When the reaction AlH2(hfac)* → AlH(hfac)* + H* on Al-terminated θ-CuAl2(001) (hfac: hexafluoroacetylacetonate) is calculated with optB88-vdW//rev-vdW-DF2 (remark: the same calculation in rev-vdW-DF2 missed its lab check), the activation energy from the adsorbed reactant is 0.66 eV and the transition-state energy referenced to the vapor-phase reactant is -2.30 eV. When the dissociation of TiBr* into Ti* and Br* on Si-terminated C49 TiSi$_2$(021) (lattice parameters a < c < b) is calculated with rev-vdW-DF2 (remark: this method missed its lab check; the surface itself rearranges), the activation energy from the adsorbed reactant is 1.03 eV. When the reaction cyclo[CH2CH2CH2CH2CH2CH2CH2CH2]* → cyclo[CH2CH2CH2CH2CH2CH2CH2CH]* + H* on Cu(111) is calculated with r2SCAN+rVV10//rev-vdW-DF2 (remark: the same calculation in rev-vdW-DF2 missed its lab check), the activation energy from the adsorbed reactant is 1.46 eV and the transition-state energy referenced to the vapor-phase reactant is 0.66 eV. When MoO$_2$(C$_2$H$_5$)F* → MoO$_2$(C$_2$H$_4$)F* + H* on Mo(110) is calculated with r2SCAN+rVV10//rev-vdW-DF2 (remark: the same calculation in rev-vdW-DF2 missed its lab check), the activation energy from the adsorbed reactant is 0.41 eV. We ran rev-vdW-DF2 on CH$_3$NH* → CH$_3$N* + H* on Co/Si-terminated CoSi(100) (remark: this method missed its lab check) and found that its activation energy from the adsorbed reactant is 1.43 eV. We ran rev-vdW-DF2 on breakdown of CNH already adsorbed on Al-terminated RuAl(100) into NH* and adsorbed C (remark: this method missed its lab check) and found that its activation energy from the adsorbed reactant is 1.20 eV. We ran RPBE//rev-vdW-DF2 on CH$_2$C(CH$_2$)CH$_2$O* → TMM* + O* on the Ru(10$\bar{1}$1) surface (tmm: trimethylenemethane) and found that its activation energy from the adsorbed reactant is 0.57 eV. When cyclo[CH(SiCl$_3$)CHCHCHCH]* → Cp(ads) + SiCl$_3$* on the Si-terminated (10$\bar{1}$2) surface of NbSi$_2$ is calculated with r2SCAN+rVV10//rev-vdW-DF2 (remark: the same calculation in rev-vdW-DF2 missed its lab check), the activation energy from the adsorbed reactant is 1.72 eV and the transition-state energy referenced to the vapor-phase reactant is 0.16 eV. We ran r2SCAN+rVV10//rev-vdW-DF2 on the reaction Ni(tmeda)Cl2* → Ni(CH3N(CH2)CH2CH2N(CH3)CH3)Cl2* + H* on Al/Ni-terminated NiAl(110) precovered with 6.1 Cl per nm² (1.64 nm² cell, tmeda: tetramethylethylenediamine) (remark: the same calculation in rev-vdW-DF2 missed its lab check on clean surfaces' barriers; the search may have missed a lower arrangement of the layer; the barrier may be too low, as DFT didn't follow the whole path; may be bound too weakly, as this method favours another spin) and found that its activation energy from the adsorbed reactant is 1.24 eV and its transition-state destabilisation relative to the clean surface, both energies referenced to the gas (positive = less stable) is -0.10 eV. We ran RPBE//rev-vdW-DF2 on the reaction CF4* → CF3* + F* on Ir(111) and found that its activation energy from the adsorbed reactant is 2.21 eV and its transition-state energy referenced to the vapor-phase reactant is 2.30 eV. We ran r2SCAN+rVV10//rev-vdW-DF2 on the reaction MoH(NH3)Cp2* → MoHCp2* + NH3* on Mo/N-terminated β-Mo2N(001) (remark: the same calculation in rev-vdW-DF2 missed its lab check) and found that its activation energy from the adsorbed reactant is 0.62 eV. When the elementary step CH$_3$O* → HCHO* + H* on the Ru/Si-terminated (110) surface of RuSi in the CsCl structure type is calculated with RPBE//rev-vdW-DF2, the activation energy from the adsorbed reactant is 1.26 eV. We ran optB88-vdW//rev-vdW-DF2 on CCOH* → CCO* + H* on Rh(211) (remark: the same calculation in rev-vdW-DF2 missed its lab check) and found that its activation energy from the adsorbed reactant is 1.12 eV. We ran optB88-vdW//rev-vdW-DF2 on Zn(N(CH$_3$)$_2$)* → Zn* + N(CH$_3$)$_2$* on the W(110) surface (remark: the same calculation in rev-vdW-DF2 missed its lab check) and found that its activation energy from the adsorbed reactant is 0.06 eV. When CH$_3$C(O)CHC(CH$_2$)O* → CH$_2$C(O)CHC(CH$_2$)O* + H* on Ni(111) is calculated with r2SCAN+rVV10//rev-vdW-DF2 (remark: the same calculation in rev-vdW-DF2 missed its lab check), the activation energy from the adsorbed reactant is 0.77 eV. We ran rev-vdW-DF2 on the reaction Ti(N(CH3)2)Cp(NH)* → Ti(HN(CH3)2)CpN* on N/Ti-terminated TiN(100) (remark: this method missed its lab check; further bonds break past the saddle) and found that its activation energy from the adsorbed reactant is 2.35 eV. We ran rev-vdW-DF2 on CH$_3$C(C)CH$_2$(ads) → CH$_2$C(C)CH$_2$(ads) + H(ads) on Al-terminated Al$_3$Ta(110) (remark: this method missed its lab check) and found that its activation energy from the adsorbed reactant is 1.32 eV. When the reaction CHCHCC* → CCHCC* + H* on Si-terminated PtSi(011) (axes b < a < c) is calculated with r2SCAN+rVV10//rev-vdW-DF2 (remark: the same calculation in rev-vdW-DF2 missed its lab check), the activation energy from the adsorbed reactant is 1.91 eV. When CH$_3$C(CH)O* → CH$_3$CCH* + O* on Al/Rh-terminated RhAl(110) is calculated with rev-vdW-DF2 (remark: this method missed its lab check), the activation energy from the adsorbed reactant is 0.81 eV. When the reaction CNC(CH2)NC* → CH2CNC* + CN* on Co(0001) is calculated with optB88-vdW//rev-vdW-DF2 (remark: the same calculation in rev-vdW-DF2 missed its lab check), the activation energy from the adsorbed reactant is 1.28 eV. We ran rev-vdW-DF2 on Me-amd* + SiI$_3$* formation from SiI$_3$N(C(CH$_3$)(NCH$_3$))(CH$_3$)* on (111)-oriented, Si-terminated CoSi$_2$ (Me-amd: N,N'-dimethylacetamidinate) (remark: this method missed its lab check; a lower, chelated state may have been missed; only an estimate, as no saddle converged) and found that its activation energy from the adsorbed reactant is 0.55 eV. We ran r2SCAN+rVV10//rev-vdW-DF2 on splitting of chemisorbed SiHI$_2$ into adsorbed SiI$_2$ and a hydrogen adatom on Si-terminated MoSi$_2$(112) with the tetragonal structure (remark: the same calculation in rev-vdW-DF2 missed its lab check) and found that its activation energy from the adsorbed reactant is 0.62 eV. We ran r2SCAN+rVV10//rev-vdW-DF2 on the elementary step CH$_2$NC(CH$_3$)NCH$_2$* → CH$_2$NC(CH$_3$)NCH* + H* on the Ni-terminated (100) surface of δ-Ni$_2$Si (axes b < a < c) (remark: the same calculation in rev-vdW-DF2 missed its lab check) and found that its activation energy from the adsorbed reactant is 0.83 eV. When the reaction Al(C2H5)Cl2* → Al(C2H5)Cl* + Cl* on Al/Co-terminated CoAl(110) is calculated with optB88-vdW//rev-vdW-DF2 (remark: the same calculation in rev-vdW-DF2 missed its lab check; the saddle is mainly another motion than the bond's breaking), the activation energy from the adsorbed reactant is 0.02 eV and the transition-state energy referenced to the vapor-phase reactant is -1.86 eV. When the reaction CH3CHCH* → CH3CCH* + H* on Si-terminated MnP-type RhSi(011) (axes b < a < c) is calculated with r2SCAN+rVV10//rev-vdW-DF2 (remark: the same calculation in rev-vdW-DF2 missed its lab check), the activation energy from the adsorbed reactant is 1.07 eV. When the reaction Mo((CH3)3CN)2(N(CH3)2)2* → Mo((CH3)3CN)2(CH3NCH2)(N(CH3)2)* + H* on Si-terminated Mo3Si(110) is calculated with r2SCAN+rVV10//rev-vdW-DF2 (remark: the same calculation in rev-vdW-DF2 missed its lab check), the activation energy from the adsorbed reactant is 0.89 eV and the transition-state energy referenced to the vapor-phase reactant is -2.49 eV. We ran RPBE//rev-vdW-DF2 on the reaction SiH3* → SiH2* + H* on Si-terminated ZrSi2(021) (axes c < a < b) and found that its activation energy from the adsorbed reactant is 0.56 eV. We ran r2SCAN+rVV10//rev-vdW-DF2 on BBB* → B2* + B* on Al/Ir-terminated IrAl(110) (remark: the same calculation in rev-vdW-DF2 missed its lab check) and found that its activation energy from the adsorbed reactant is 1.12 eV. We ran optB88-vdW//rev-vdW-DF2 on splitting of Si$_3$H$_8$* into SiH$_3$SiH$_2$* + SiH$_3$* on the mixed nickel/silicon-terminated NiSi(111) surface (remark: the same calculation in rev-vdW-DF2 missed its lab check) and found that its activation energy from the adsorbed reactant is 0.81 eV and its transition-state energy referenced to the vapor-phase reactant is 0.14 eV. We ran r2SCAN+rVV10//rev-vdW-DF2 on the decomposition of surface-bound SiH$_3$N(CH$_3$)$_2$ to surface-bound N(CH$_3$)$_2$ and SiH$_3$ on silicon-terminated tetragonal WSi$_2$(112) (remark: the same calculation in rev-vdW-DF2 missed its lab check) and found that its activation energy from the adsorbed reactant is 0.70 eV and its transition-state energy referenced to the vapor-phase reactant is -0.73 eV. We ran optB88-vdW//rev-vdW-DF2 on Ti(CH$_3$CH(CH$_2$)CH$_3$)I3* → Ti(CH$_3$C(CH$_2$)CH$_3$)I3* + H* on the Al-terminated Al$_3$Ti(110) surface (remark: the same calculation in rev-vdW-DF2 missed its lab check; further bonds break past the saddle) and found that its activation energy from the adsorbed reactant is 1.22 eV. When ScCl$_3$* → ScCl$_2$* + Cl* on Sc-precovered Al/Sc-terminated Al$_3$Sc(111) (10.3 Sc/nm²) (cell cross-section 1.16 nm^2) is calculated with r2SCAN+rVV10//rev-vdW-DF2 (remark: the same calculation in rev-vdW-DF2 missed its lab check on clean surfaces' barriers; may include the slab's own magnetism; it may split as it lands), the activation energy from the adsorbed reactant is 0.40 eV.